| compound | space group | theory | result | expt. |
|---|---|---|---|---|
| HgGeBr2 | R3m, no. 160 | r2SCAN+rVV10 | distance to the convex hull 122 meV atom⁻¹; cohesion energy 2.28 eV/atom; density 5.85 g/cc; E_form (SOC) -0.311 eV/atom | - |
| YCu2Al4 | Pnma, no. 62 | r²SCAN | density of states at the Fermi energy 0.28 per eV per atom | - |
| CaMg2PtAl3Ge2 | Amm2, no. 38 | r²SCAN | number of electrons in occupied 4p states per Ge atom 3.7; normalized first moment of the occupied Ge 4p projected density of states about EF -2.59 eV | - |
| RbCl | Pm-3m | HSE | calculated electronic band gap 6.50 eV | RbCl (rocksalt, Fm-3m): band gap 8.2 eV (80 K, direct, Γ15(3/2)-Γ1 interband threshold, optical absorption) |
| ordered LaAg2Ga1.5Al0.5 | P-4m2, no. 115 | r²SCAN | reflectivity at 450 nm 50 %; reflectivity at 550 nm 55 %; reflectivity at 633 nm 60 %; reflectivity at 650 nm 60 % | - |
| Hf2PdP2 | P63/mmc, no. 194 | r²SCAN | D(EF) with spin-orbit interaction 0.17 per eV per atom | - |
| Fe6NiPt5 | Immm | r²SCAN | minimum Fe–Pt interatomic distance 2.59 Å; minimum Fe–Ni interatomic distance 2.63 Å | - |
| TlYCl6 | R-3, no. 148 | r2SCAN+rVV10 shifted to the HSE06 gap | long-wavelength refractive index 1.97; high-frequency dielectric constant 3.87; refractive index at 589 nm 2.05; long-wavelength refractive-index anisotropy 0.001; optical anisotropy Δn (589 nm) 0.004; Abbe's number 15 | - |
| BeAs2 | P21/c, no. 14 | HSE | calculated Eg^dir 1.48 eV; calculated Eg^SOC 1.40 eV | - |
| Ca4Pd3Ag | Pmm2 | r²SCAN | EFG tensor eigenvalue Vzz for Ag 7.56 ×10²¹ V/m²; Ag quadrupolar asymmetry parameter ηQ 0.39 | - |
| Ba4ONF2 | P2/m, no. 10 | r²SCAN | spectral position of the reflectivity minimum 660 nm; reflectance at the dip 3 % | - |
| Mg16Al12Si | Cm | r²SCAN | formation energy 0.00 eV/atom | - |